DFT results

The etch step (*O)3SiF + H2O(g) → (*O)2SiF(OH) + *OH (H2O breaking the Si-O back bond) on a-SiO2 slab carrying 1.4 free OH per nm² of surface (attack on the 1.65 Å bond of the Si with pre-reaction bonds to F (1.58 Å) and O (1.63, 1.63, 1.65 Å), in a cell of 1.45 nm²) was studied in r2SCAN+rVV10 (remark: one patch of a glass that a learned potential made; one site of one small amorphous model; the surface is metastable, as it has a lower form), where its zero-point correction to the activation barrier (from the adsorbed state) equals -0.07 eV, its zero-point correction to the transition-state energy (relative to the separated reactants) equals 0.07 eV, its zero-point correction to the adsorption energy before reaction equals 0.14 eV and its zero-point correction to the reaction energy (from the separated reactants to the product) equals 0.11 eV.